We ran r2SCANh on MnBe2O3 in Cmc21 and found that its r²SCANh bandgap E_g is 4.11 eV and its offset of the lowest direct bandgap above the fundamental bandgap with the r2SCANh hybrid functional is 0.82 eV.